Computed values

compound & symmetry & case & method & remark & DOS near E$_{F}$ (about ±0.2 eV) [states/eV per atom] \\
\hline
VTiGe & I4/mmm, #139 & - & HSE06 & - & 0.427 \\
(010) AuPd$_{5}$ surface & C2/m, #12 & thickness t = 8.3 Å & r2SCAN+SOC & doubtful & 1.748 \\
Hf2VC3 & P-3m1 & - & LDA & - & 0.397 \\
(110) Cu$_{4}$Pd$_{5}$ surface & I4/mmm, #139 & thickness t = 22.7 Å & HSE06 & - & 0.379 \\